We ran LAK + Landauer transport on interstitial fluorine in the asymmetric Σ75 52.2° grain boundary (3 -4 0)/(2 -11 10) of body-centred cubic molybdenum (number 3 of 129 candidate sites, most stable first, ranked by a machine-learned force field, solute areal density 0.67 nm⁻²) (remark: the same calculation in r2SCAN missed its lab check on pure metals' clean boundaries) and found that its impurity-induced excess boundary resistance (resistance × area) is 0.028 fΩ m², its AR is 1.03 fΩ m², its mean electron reflection probability for incidence from the (3 -4 0) grain is 54.2 %, its mean electron reflection probability for incidence from the (2 -11 10) grain is 53.5 % and its conductance per area from the Landauer formula is 0.5243 ×10¹⁵ S/m².
We ran PBEsol + Landauer transport on the fcc Cu Σ13 (510)[001] symmetric tilt GB with Al at the boundary (on Cu sites, solute coverage 1.02 atoms/nm²) (remark: the same calculation in r2SCAN missed its lab check on pure metals' clean boundaries; may not be converged) and found that its impurity-induced excess boundary resistance (resistance × area) is -0.001 fΩ m², its AR is 0.111 fΩ m², its mean electron reflection probability is 11.1 % and its conductance per area from the Landauer formula is 1.007 ×10¹⁵ S/m².
When interstitial nitrogen in the Σ9 (221)[1-10] symmetrical tilt boundary of CsCl-structured NiAl (solute coverage 1.35 atoms/nm²) is calculated with r2SCAN + Landauer transport (remark: this method missed its lab check on pure metals' clean boundaries; a lower structure may exist; may not be converged), the impurity-induced excess boundary resistance (resistance × area) is 0.13 fΩ m², the AR is 1.25 fΩ m², the mean electron reflection probability is 57.0 % and the conductance per area from the Landauer formula is 0.4562 ×10¹⁵ S/m².
When interstitial O at the asymmetric 22° grain boundary (10 -9 -1 7)/(5 -11 6 7) in hcp Ru (site ranked 26 of 136 from the most stable by a learned potential, 0.84 solute atoms per nm²) is calculated with LAK + Landauer transport (remark: the same calculation in r2SCAN missed its lab check on pure metals' clean boundaries; the solute changed the boundary's structure), the impurity-induced excess boundary resistance (resistance × area) is -0.012 fΩ m², the AR is 0.652 fΩ m², the mean electron reflection probability for incidence from the (10 -9 -1 7) grain is 50.3 %, the mean electron reflection probability for incidence from the (5 -11 6 7) grain is 51.5 % and the conductance per area from the Landauer formula is 0.7815 ×10¹⁵ S/m².
We ran LAK + Landauer transport on F at the Σ3(112)[1-10] symmetric tilt GB in fcc Rh (on Rh sites, solute coverage 1.41 atoms/nm²) (remark: the same calculation in r2SCAN missed its lab check on pure metals' clean boundaries; may not be converged) and found that its impurity-induced excess boundary resistance (resistance × area) is 0.066 fΩ m², its AR is 0.414 fΩ m², its mean electron reflection probability is 49.1 % and its conductance per area from the Landauer formula is 1.187 ×10¹⁵ S/m².
We ran r2SCAN + Landauer transport on Si substituting for Ru at the Σ3 (112)[1-10] symmetric tilt grain boundary in CsCl-type RuAl (2.29 solute atoms per nm²) (remark: this method missed its lab check on pure metals' clean boundaries; may not be converged) and found that its impurity-induced excess boundary resistance (resistance × area) is 0.55 fΩ m², its AR is 1.21 fΩ m², its mean electron reflection probability is 62.2 % and its conductance per area from the Landauer formula is 0.5164 ×10¹⁵ S/m².